Calculated properties

PBEsol predicts that a (010)-oriented orthorhombic S2 Sc3 Se1 surface [Immm] has a surface formation energy of 0.52 J m⁻².
Boltzmann equation in r2SCAN gives 3R-CuAlO₂ a relative coherence contribution to the lattice thermal conductivity at 300 K (BTE, r2SCAN) of 0.24 % and a mean phonon Γ/ω (r2SCAN, 300 K) of 1.8 %.
r2SCAN+rVV10 predicts that NdGaTe2 [P21/m] has a G of 36 GPa and a Young's modulus of elasticity of 89 GPa.
r2SCANh gives tetragonal Ga1 In1 Mg1 O4 [P4₁22] a calculated minimum direct band gap of 3.78 eV, a calculated Eg (with SOC) of 3.78 eV, a density of 5.81 g/cm3 and an energy above the convex hull of competing phases of 33 meV atom⁻¹.
r2SCAN+rVV10 gives α-Bi₂O₃ [P2₁/c] a G of 33 GPa and a Young's modulus of elasticity of 86 GPa. Experiment gives Bi2O3 (β (tetragonal)) a Young's modulus of 90 GPa (490 nm film on fused quartz, (021) oriented, nanoindentation).
r2SCAN+U predicts that BiNiO(AsO4) [P-1] has a r2SCAN+U BTE phonon MFP at 50% thermal conductivity accumulation at 300 K of 52.5 nm and a relative weight of four-phonon processes in the scattering of heat-conducting phonons at 300 K (r2SCAN+U Boltzmann transport) of 5.7 %.
r²SCAN predicts that spinel ZnRh₂O₄ has a magnetization M of 0.00 μB per atom.
Boltzmann equation in r2SCAN gives Ba3Zr2O7 [I4/mmm] a mean relative phonon linewidth at 600 K (BTE, r2SCAN) of 11.23 %.
r²SCAN predicts that a (111̄)-oriented pseudowollastonite-type BaGeO₃ surface [C2/c] has a surface formation energy of 0.59 J m⁻².
HSE06 predicts that pyroxene NaMnGe₂O₆ (remark: with a line 81% as strong at 829 cm⁻¹) has a frequency ω of the mode with the highest IR intensity at the HSE06 level of 737 1/cm.
r²SCAN predicts that cubic Ru1 Se1 Te1 [P2₁3] has a magnetization M of 0.00 μB per atom.
Eliashberg theory (on r2SCAN's linear response, with PBEsol's spin-orbit correction) predicts that tetragonal Ir4 Mg3 Ta1 [P4/mmm] has a r2SCAN electronic specific heat coefficient γ, including any spin-orbit correction of 4.31 mJ/(mol K²), an anisotropic Migdal–Eliashberg critical temperature Tc (r²SCAN, SOC-corrected where applicable) of 0.0 K, a λe-ph of 0.10, an isotropic Migdal–Eliashberg critical temperature of 0.0 K, an electron–phonon coupling constant times mean square phonon energy (r2SCAN, including any spin–orbit correction) of 40 meV² and an Allen-Dynes logarithmic average frequency ωln (r2SCAN, any SOC correction included) of 15.4 meV.